First-principles data

When NaCa2AsO (space group P4/mmm) is calculated with SOGGA (remark: doubtful), the total (electronic + ionic) dielectric constant is 24.6.
We ran GGA-PBEsol on ordered LaBr2I0.5Cl0.5 (space group Amm2) (under +2.4% shear between [010] and [100]) and found that its total (electronic + ionic) dielectric constant is 8.7.
When ordered K0.5Rb0.5AlTe2 (space group P2/m) is calculated with GGA-PBEsol, the total (electronic + ionic) dielectric constant is 12.8.
We ran GGA-PBEsol on ordered Ga0.5Al0.5P (space group Cm) and found that its total (electronic + ionic) dielectric constant is 11.5.
We ran r²SCAN on Rh2O3(II)-type gallia and found that its total (electronic + ionic) dielectric constant is 15.8. Experimentally, Ga2O3 (C2/m) has a static permittivity of 10 (approximate).
We ran GGA-PBEsol on Na2CdGeSe2S2 (space group C2) and found that its total (electronic + ionic) dielectric constant is 14.5.
When ordered Hf0.75Ti0.25RhBi (space group P-43m) is calculated with AM05 (remark: doubtful), the total (electronic + ionic) dielectric constant is 27.6.
When TiGeO4 (space group I-4m2) (-3.6% biaxial strain in (110), no Poisson relaxation) is calculated with SG4, the total (electronic + ionic) dielectric constant is 15.5.
We ran r²SCAN on KPtO6I (space group P312) ((11-20) plane strained biaxially by +0.75%) and found that its total (electronic + ionic) dielectric constant is 6.9.
We ran GGA-PBEsol on Ba2SrCl6 (space group P-62m) (+3% shear strain between [1-100] and [0001]) and found that its total (electronic + ionic) dielectric constant is 10.3.
When ordered In0.6Al0.4P (space group I-4m2) is calculated with r²SCAN, the total (electronic + ionic) dielectric constant is 11.2.
We ran r²SCAN+D3(BJ) on chalcopyrite lithium indium telluride (space group I-42d) ((110) plane strained biaxially by +2.4%) and found that its total (electronic + ionic) dielectric constant is 9.2. Measurements on unstrained LiInTe2 (tetragonal, I-42d) find a static permittivity of 7.9.